Computed values

rev-vdW-DF2 run on Ta in place of one Al atom 5.3 Å below the Al-terminated Al3Ta(110) surface finished: signed vertical distance of Ta above the clean slab's top atoms = -5.29 Å, displacement Δr of Ta from its nominal lattice site = 0.05 Å, Ta–Al nearest-neighbour distance = 2.76 Å, distance from the Ta atom to its nearest Ta neighbor = 2.84 Å, Bader effective charge of Ta = -0.27 e, max. host atom displacement = 0.11 Å
rev-vdW-DF2 run on substitutional Ta at a lattice site 4.0 Å below the stepped Mo(321) surface finished: signed vertical distance of Ta above the clean slab's top atoms = -4.00 Å, displacement Δr of Ta from its nominal lattice site = 0.01 Å, Ta–Mo nearest-neighbour distance = 2.74 Å, Bader effective charge of Ta = 0.52 e, max. host atom displacement = 0.04 Å
rev-vdW-DF2 run on Ta in place of one Si atom 1.9 Å below the Si-terminated TaSi2(10-12) surface finished: signed vertical distance of Ta above the clean slab's top atoms = -2.00 Å, displacement Δr of Ta from its nominal lattice site = 0.20 Å, distance from the Ta atom to its nearest Ta neighbor = 2.66 Å, Ta–Si nearest-neighbour distance = 2.67 Å, Bader effective charge of Ta = 0.50 e, max. host atom displacement = 0.20 Å
rev-vdW-DF2 run on Ta in place of one Mo atom 3.1 Å below the Si-terminated tetragonal MoSi2(112) surface finished: signed vertical distance of Ta above the clean slab's top atoms = -3.01 Å, displacement Δr of Ta from its nominal lattice site = 0.06 Å, Ta–Si nearest-neighbour distance = 2.63 Å, Ta–Mo nearest-neighbour distance = 3.15 Å, Bader effective charge of Ta = 0.74 e, max. host atom displacement = 0.14 Å
rev-vdW-DF2 run on substitutional Ta at a site 1.8 Å below the Rh(100) surface finished: signed vertical distance of Ta above the clean slab's top atoms = -1.74 Å, displacement Δr of Ta from its nominal lattice site = 0.08 Å, Ta–Rh nearest-neighbour distance = 2.62 Å, Bader effective charge of Ta = 1.48 e, max. host atom displacement = 0.04 Å
rev-vdW-DF2 run on Ta in place of one W atom 5.1 Å below the Si-terminated tetragonal WSi2(112) surface finished: signed vertical distance of Ta above the clean slab's top atoms = -5.10 Å, displacement Δr of Ta from its nominal lattice site = 0.01 Å, Ta–Si nearest-neighbour distance = 2.61 Å, Bader effective charge of Ta = 0.77 e, max. host atom displacement = 0.17 Å
rev-vdW-DF2 run on substitutional Ta at a site 1.8 Å below the Cu(100) surface finished: signed vertical distance of Ta above the clean slab's top atoms = -1.63 Å, displacement Δr of Ta from its nominal lattice site = 0.12 Å, Ta–Cu nearest-neighbour distance = 2.58 Å, Bader effective charge of Ta = 1.03 e, max. host atom displacement = 0.17 Å